Computed values

We ran r²SCAN on hexagonal Sr3AlN3 in P63/m (T = 600 K) and found that its lattice thermal conductivity is 2.6 W/(m K), its isotopically pure lattice thermal conductivity is 2.6 W/(m K), its lattice thermal conductivity in 100 nm grains is 1.9 W/(m K), its lattice thermal diffusivity is 1.3 mm²/s, its isochoric heat capacity is 2.04 MJ/(m³ K) and its heat capacity weighted anharmonic linewidth percent of frequency is 4.6. We ran r²SCAN on K2SnO2 in P212121 (at 300 K) and found that its lattice thermal conductivity (a) is 1.3 W/(m K), its lattice thermal conductivity (b) is 1.2 W/(m K) and its lattice thermal conductivity (c) is 0.79 W/(m K). We ran r²SCAN on trigonal Sm2O2Se in P-3m1 (T = 300 K) and found that its lattice thermal conductivity (a) is 15 W/(m K), its lattice thermal conductivity (b) is 15 W/(m K) and its lattice thermal conductivity (c) is 9.8 W/(m K). When SrAlGeH in P3m1 (at 600 K) is calculated with r²SCAN, the lattice thermal conductivity (a) is 4.4 W/(m K), the lattice thermal conductivity (b) is 4.4 W/(m K) and the lattice thermal conductivity (c) is 3.0 W/(m K). When Sr2Ga2S5 in Pbca (at 300 K) is calculated with r²SCAN, the lattice thermal conductivity is 1.5 W/(m K), the isotopically pure lattice thermal conductivity is 1.6 W/(m K), the lattice thermal conductivity in 100 nm grains is 1.1 W/(m K), the lattice thermal diffusivity is 0.96 mm²/s, the isochoric heat capacity is 1.60 MJ/(m³ K) and the heat capacity weighted anharmonic linewidth percent of frequency is 2.2. We ran r2SCAN+rVV10 on cubic Sr8N4S in F-43m (T = 300 K) and found that its lattice thermal conductivity is 2.2 W/(m K), its isotopically pure lattice thermal conductivity is 2.2 W/(m K), its lattice thermal conductivity in 100 nm grains is 1.7 W/(m K), its lattice thermal diffusivity is 1.6 mm²/s, its isochoric heat capacity is 1.40 MJ/(m³ K) and its heat capacity weighted anharmonic linewidth percent of frequency is 4.8. We ran r2SCAN+U on BaVOF4 in Fdd2 (at 300 K) and found that its lattice thermal conductivity is 0.93 W/(m K), its isotopically pure lattice thermal conductivity is 0.93 W/(m K), its lattice thermal conductivity in 100 nm grains is 0.87 W/(m K), its lattice thermal diffusivity is 0.38 mm²/s, its isochoric heat capacity is 2.41 MJ/(m³ K) and its heat capacity weighted anharmonic linewidth percent of frequency is 5.8. When rhombohedral TiP2Se6 in R3 (T = 600 K) is calculated with r2SCAN+rVV10, the lattice thermal conductivity is 1.9 W/(m K), the isotopically pure lattice thermal conductivity is 1.9 W/(m K), the lattice thermal conductivity in 100 nm grains is 1.4 W/(m K), the lattice thermal diffusivity is 1.2 mm²/s, the isochoric heat capacity is 1.57 MJ/(m³ K) and the heat capacity weighted anharmonic linewidth percent of frequency is 2.7.